Computed values

| Crystal | Functional | Interface energy [J/m²] |
|---|---|---|
| TiNi3 on AlN(000-1) | DFT (r2SCAN) | 2.12 |